Simulation summary

SOGGA gives Pd3Co2Fe2 (space group R3m) a net magnetization of 1.4 Bohr magnetons per atom.
HSE predicts that CuPt7 (space group Fm-3m) (+2% [111] uniaxial strain) has a theoretical energy gap of 0.0 eV.
AM05 gives AlCsS2 (space group C2/c) (fixed CsAlSe2 cell) (remark: doubtful) a reciprocal of the direction-averaged inverse hole effective mass of 2.664 m₀.
r²SCAN predicts that RuTiSc (space group P-62m) has a V/N of 18 Å³ per atom.
GGA-PBEsol gives Zn2Al2Au2Sc3 (space group Cm) a θD^el of 341.5 K.
Experimentally, SrO (Fm-3m) has an electron mass of 0.77 m_e (polaron, Hall mobility). optB86b-vdW gives rocksalt strontium oxide (space group Fm-3m) an electron band mass of 0.51 m₀.
r²SCAN gives Hf2Cu2PbSiAs2 (space group P-4m2) an enthalpy of formation of -0.3 eV atom⁻¹.
HSE gives Li2LaNi (space group Cmcm) a theoretical energy gap of 0.0 eV.
PBEsol+DMFT gives Ga2CuIr2CrTi2 (space group P-4m2) (P-4m2 configuration, 67% heteroatomic pairs) a theoretical energy gap of 0.0 eV.
PET-OMAD-S (machine-learned potential) predicts that NbCs2I6 (space group Fm-3m) (biaxially strained by -2.4% in the (110) plane) has a V/N of 39 Å³ per atom.
GGA-PBEsol predicts that Ti7HfN8O4 (space group Imm2) (remark: doubtful) has a static dielectric constant ε0 of 30.
LDA gives SrMnP (space group P4/nmm) (at 3 GPa) a density of states within about 0.2 eV of the Fermi energy of 0.757 states/eV per atom, a spin polarization around the Fermi energy of -38.94 %, a maximum spin magnetic moment on a single atom of 1.299 μB, a magnetocrystalline anisotropy K per atom (K > 0 for an easy axis) of 0.094 meV/atom, a magnetocrystalline anisotropy energy density (positive for an easy axis) of 0.770 MJ/m³ and an orbital magnetic moment of the most magnetic element of 0.025 μB.
r²SCAN+D3(BJ) gives WSeTe (space group C2/m) (C2/m configuration, 55% heteroatomic pairs) a ΔE relative to the C2/m ordered structure (65% unlike pairs) of -1.924 meV/atom.
GGA-PBEsol gives Mo2MgCaN6 (space group P1) (ε_biax = +2% in the (010) plane, all other strains zero) (remark: doubtful: it relaxed to a cell whose proportions differ from the given one's by over 8%) an electron band mass of 0.81 m₀.
SevenNet-0 (machine-learned potential) gives CSi5 (space group R32) (biaxially strained by -0.5% in the (0001) plane) an E_strained − E_unstrained of 0.453 meV/atom and a mean in-plane stress σ∥ (positive = tensile) of -0.885 GPa.
PET-MAD-S 1.6 (machine-learned potential) predicts that PbSi3C2Ge2 (space group P-4m2) has an enthalpy of formation of 0.1 eV atom⁻¹.
r²SCAN-L predicts that cubic niobium-tin (biaxially strained by -2% in the (110) plane) (remark: doubtful: the cells may differ in a second way, such as a distortion that only some of them made, so their differences needn't come from the stated change) has a density of states within about 0.2 eV of the Fermi energy of 1.234 states/eV per atom.
r²SCAN+D3(BJ) predicts that C2H8CdI2N4Se2 (space group P21/c) (on the lattice of C2H8CdI2N4S2) has an electron band mass of 0.90 m₀.
PET-OMAD-S (machine-learned potential) gives CoY (space group Cmcm) (-3% [100] uniaxial strain) an E_strained − E_unstrained of 2.141 meV/atom and a uniaxial stress (tension positive) of -1.046 GPa.
PBEsol+DMFT predicts that CrAlCa2F10 (space group P-1) has a max. long-lived d moment (PM state) of 2.934 μB and a max. d-shell μ_inst of 3.015 μB.
HSE06+D3 gives C2H6Cl2STe (space group P21) (fixed C2H6Cl2SSe cell) a theoretical minimum direct band gap of 3.505 eV.
GGA-PBEsol predicts that Cu2LaAs2 (space group P-3m1) has a crystallographic density Dx of 7.052 g/cm3, an average nearest-neighbour interatomic distance of 2.545 Å, a cell parameter a of 4.096 Å, a lattice constant c of 6.741 Å and a La-site bond length averaged over the 6 nearest neighbours of 3.020 Å.
HSE predicts that Al2InVSr2S8 (space group P-42m) has a cell parameter a of 7.509 Å, a lattice constant c of 6.188 Å, a crystallographic density Dx of 3.100 g/cm3 and an average nearest-neighbour interatomic distance of 2.403 Å.
r²SCAN predicts that CsFeO6I (space group P312) (at 5 GPa) has a cell parameter a of 4.963 Å, a lattice constant c of 6.477 Å, a crystallographic density Dx of 4.947 g/cm3, an average nearest-neighbour interatomic distance of 1.984 Å and a Cs-site bond length averaged over the 6 nearest neighbours of 2.896 Å.
r²SCAN predicts that InSb (indium antimonide) (space group P63/mmc) (at 1 GPa) (remark: doubtful) has an average vF of 8.970 10⁵ m/s.
HISS+SOC predicts that MgPb4S3Se2 (space group I4/mmm) has a theoretical energy gap of 1.0 eV.
r²SCAN gives Co5Al4 (space group I4/mmm) a crystallographic density Dx of 6.188 g/cm3, an average nearest-neighbour interatomic distance of 2.430 Å, a cell parameter a of 8.653 Å, a lattice constant c of 2.885 Å and an Al-site bond length averaged over the 8 nearest neighbours of 2.534 Å.
LDA gives Mg2Cd2S3Se (space group Cmm2) a theoretical energy gap of 1.8 eV.
PBEsol+U gives wolframite-type nickel molybdate (+0.8% [010] uniaxial strain) a net magnetization of 0.3 Bohr magnetons per atom.
r²SCAN gives IrCo3Ti4Sb4 (space group P-43m) an enthalpy of formation of -0.7 eV atom⁻¹.
r²SCAN gives Al3InBAs5 (space group R3m) (+1.5% [11-20]/[1-100] shear strain) (remark: doubtful: the k-mesh, or the interpolation on it, may be too coarse) an E_strained − E_unstrained of 0.508 meV/atom and a shear stress component of 0.532 GPa.
HISS gives Cd3Ti9CN2 (space group P-3m1) a theoretical energy gap of 0.0 eV.